Simulation summary

r²SCAN run on tetragonal Cu3Al (P4/mmm, no. 123) finished: ratio of absorption cross-section to particle volume for a small sphere suspended in water at wavelengths of 400 to 700 nm = 26 μm²/μm³, ratio of absorption cross-section to particle volume for a small sphere suspended in water at wavelengths of 700 to 1350 nm = 1.7 μm²/μm³
r2SCAN+rVV10 run on triclinic C14H10FN3O (P-1, no. 2) finished: ΔE_f = -0.1 eV per atom
r²SCAN run on orthorhombic GaSnO(BO3) (Pnma, no. 62) finished: elastic modulus c44 = 72.4 GPa, elastic modulus c55 = 75.8 GPa, elastic modulus c66 = 66.4 GPa
r²SCAN run on monoclinic Ti3Ta4Nb4 (C2/m, no. 12) finished: interband part of Im ε(ω) at a photon energy of 0.5 eV = 139, interband part of Im ε(ω) at a photon energy of 0.75 eV = 76, interband part of Im ε(ω) at a photon energy of 1 eV = 44, interband part of Im ε(ω) at a photon energy of 1.25 eV = 26, interband part of Im ε(ω) at a photon energy of 1.5 eV = 17, interband part of Im ε(ω) at a photon energy of 2 eV = 12
r2SCAN+U run on triclinic BaMgCo2F8 (P-1, no. 2) finished: average partial charge on barium by Bader partitioning = 1.74 e, average partial charge on magnesium by Bader partitioning = 1.80 e, average partial charge on cobalt by Bader partitioning = 1.52 e, average partial charge on fluorine by Bader partitioning = -0.82 e
r2SCAN+rVV10 run on monoclinic Tl2Cu2ThSe4 (C2/m, no. 12) finished: number of 6s electrons per thallium atom in filled states = 1.9, band center ε_6s − E_VBM of occupied Tl states = -5.07 eV, number of 6p electrons per thallium atom in filled states = 0.9, number of 3d electrons per copper atom in filled states = 9.8, band center ε_3d − E_VBM of occupied Cu states = -2.04 eV, number of 6d electrons per thorium atom in filled states = 2.4
r²SCAN run on cubic Sr3Sc2Si3O12 (Ia-3d, no. 230) finished: energy separation between the two highest valence bands = 0.00 eV
r2SCAN+rVV10 run on CaGeS2 (P21/m) finished: electric field gradient V_zz at Ca = 0.85 ×10²¹ V/m², Ca-site field-gradient asymmetry parameter = 0.93, Ca quadrupolar coupling magnitude = 0.836 MHz, highest nuclear quadrupole resonance frequency of calcium = 0.163 MHz, electric field gradient V_zz at Ge = 7.39 ×10²¹ V/m², Ge-site field-gradient asymmetry parameter = 0.35
r²SCAN run on orthorhombic BaLa2Ti3O10 (Cmcm, no. 63) finished: shear modulus G = 69.7 GPa, elastic modulus = 179 GPa, ν = 0.28, crystal density = 5.60 g/cc, bulk modulus under hydrostatic loading = 132 GPa, universal anisotropy factor A_U = 0.79
r2SCAN+U+rVV10 run on orthorhombic Cs2CoBr4Cl2 (Immm, no. 71) finished: mean Bader basin volume V_Bader of Cs = 34.7 Å^3, mean Bader basin volume V_Bader of Co = 9.8 Å^3, mean Bader basin volume V_Bader of Br = 33.9 Å^3, mean Bader basin volume V_Bader of Cl = 29.5 Å^3
r²SCAN run on cubic Fe5Co24 (I-43m, no. 217) finished: compression modulus = 210 GPa
r2SCAN+rVV10 run on monoclinic ScCl3·6H2O (P21/c, no. 14) finished: m*_DOS (electrons) = 24 m_e, CB effective density of states at 300 K = 3e+21 cm⁻³, energy separation to the next conduction band = 0.00 eV, effective hole mass = 8.3 m_e, hole density-of-states effective mass = 16 m_e, VB effective density of states at 300 K = 1.6e+21 cm⁻³
r²SCAN run on IrZn7 (Fm-3m) finished: Ir 5d projected DOS at the Fermi level (states/eV per Ir atom) = 0.76, Zn 3d projected DOS at the Fermi level (states/eV per Zn atom) = 0.010
r2SCAN+rVV10 run on monoclinic C4H9ClN2 (C2/c, no. 15) finished: electric field gradient V_zz at Cl = -1.28 ×10²¹ V/m², Cl-site field-gradient asymmetry parameter = 0.48, Cl quadrupolar coupling magnitude = 2.52 MHz, highest nuclear quadrupole resonance frequency of chlorine = 1.31 MHz
r²SCAN run on tetragonal TiNi5Ge (P4/mmm, no. 123) finished: Ge quadrupolar coupling magnitude = 8.57 MHz, highest nuclear quadrupole resonance frequency of germanium = 1.43 MHz
r2SCAN+U run on triclinic CdCoP2O7 (P1, no. 1) finished: m*_DOS (electrons) = 25 m_e, CB effective density of states at 300 K = 3.1e+21 cm⁻³, energy separation to the next conduction band of the same spin = 0.03 eV, effective hole mass = 11 m_e, hole density-of-states effective mass = 12 m_e, VB effective density of states at 300 K = 1.1e+21 cm⁻³
r²SCAN run on orthorhombic Ti3Pt5 (Ibam, no. 72) finished: mean Bader basin volume V_Bader of Ti = 9.0 Å^3, mean Bader basin volume V_Bader of Pt = 19.2 Å^3
r2SCAN+rVV10 run on monoclinic Tl3AgTe2 (P21/c, no. 14) finished: elastic modulus c46 = -3.8 GPa
r2SCAN+U run on Mn2(PO4)(P2O7) (P-1) finished: hole effective mass m_h* at 8° to the [1−11] axis = 3.9 m_e, hole effective mass m_h* at 17° to the [10−1] axis = 7.4 m_e, hole effective mass m_h* at 12° to the [110] axis = 22 m_e
r²SCAN run on Rb2CaThO4 (P2/m) finished: number of 4p electrons per rubidium atom in filled states = 5.9, band center ε_4p − E_VBM of occupied Rb states = -10.48 eV, number of 6d electrons per thorium atom in filled states = 1.5, band center ε_6d − E_VBM of occupied Th states = -2.24 eV, number of 5f electrons per thorium atom in filled states = 0.7, band center ε_5f − E_VBM of occupied Th states = -1.20 eV
r²SCAN run on monoclinic LiYb2Fe2N3 (C2/c, no. 15) finished: total magnetic moment per atom = 0.0 μ_B/atom
r²SCAN run on orthorhombic La3Tl2Sn5 (Cmmm, no. 65) finished: unscreened Drude plasma frequency ħω_p = 3.98 eV, minimum unscreened ħω_p over polarizations = 3.09 eV, lowest plasmon excitation energy = 12.31 eV, plasmonic quality factor −ε_1/ε_2 at 633 nm = 0.42, opaque-surface solar absorptance α_sol = 35 %, visible light transmission (VLT) through a 10 nm film = 23 %
r²SCAN run on orthorhombic TiW3B4 (Pmm2, no. 25) finished: resistivity × MFP, worst axis = 13.5 ×10⁻¹⁶ Ω m²
r2SCAN+rVV10 run on monoclinic Ti2SeS3 (Pm, no. 6) finished: number of 3d electrons per titanium atom in filled states = 2.6, number of 4p electrons per selenium atom in filled states = 4.4, occupied Se 4p band center relative to the Fermi level = -2.75 eV, number of 3p electrons per sulfur atom in filled states = 4.5, occupied S 3p band center relative to the Fermi level = -3.26 eV
r2SCAN + SOC run on orthorhombic silver tetrachloropalladate (Cmce, no. 64) finished: spin-orbit-induced spin splitting in the valence band = 0.00 meV, valence-band spin-splitting constant = 0.00 eV Å, conduction-band spin splitting Δ_c = 0.00 meV, coefficient α of the linear-in-k spin splitting in the conduction band = 0.00 eV Å
r2SCAN+rVV10 run on tetragonal Cs3Tl2Br5Cl2 (I4/mmm, no. 139) finished: Tl 6s projected DOS at the Fermi level (states/eV per Tl atom) = 0.39, Tl 6p projected DOS at the Fermi level (states/eV per Tl atom) = 0.055, Br 4p projected DOS at the Fermi level (states/eV per Br atom) = 0.17, Cl 3p projected DOS at the Fermi level (states/eV per Cl atom) = 0.10
r²SCAN run on rhombohedral Sc4Ir2Ga (R-3m, no. 166) finished: real part of the dielectric function at 633 nm = 3.0, ε_2 at 633 nm = 15
r²SCAN run on tetragonal CaAg2P4O12 (P4/nbm, no. 125) finished: calculated band-gap energy = 3.2 eV
r2SCAN+U run on BaGa2UBr8 (P2/m) finished: cell volume per atom = 39 Å³/atom
r²SCAN run on tetragonal Ti5Ru4Zn (P4/mmm, no. 123) finished: Ti 3d projected DOS at the Fermi level (states/eV per Ti atom) = 0.27, Ru 4d projected DOS at the Fermi level (states/eV per Ru atom) = 0.087, Zn 3d projected DOS at the Fermi level (states/eV per Zn atom) = 0.006
r2SCAN+U run on monoclinic Sr3NbV2O9 (P2, no. 3) finished: m*_DOS (electrons) = 8.9 m_e, CB effective density of states at 300 K = 6.6e+20 cm⁻³, energy separation to the next conduction band of the same spin = 0.02 eV, effective hole mass = 2.9 m_e, hole density-of-states effective mass = 8.8 m_e, VB effective density of states at 300 K = 6.6e+20 cm⁻³
r2SCAN+rVV10 run on rhombohedral Y8PdGe3Te4 (R-3m, no. 166) finished: resistivity × MFP, worst axis = 51.4 ×10⁻¹⁶ Ω m²